Task: estimate the PET-OMat-S (machine-learned potential) result for monoclinic CuScCaTe3 (P21/m) (remark: without LO-TO splitting).
Answer: maximum zone-center phonon frequency (no LO-TO splitting) 229 cm^-1

Q: What does PBEsol give for Hf2CSb (R-3m) (on the lattice of Ti2CSb)?
A: The ρλ figure of merit for basal-plane transport is 8.227 10⁻¹⁶ Ω m² and the c-axis resistivity–mean free path product is 17.44 10⁻¹⁶ Ω m².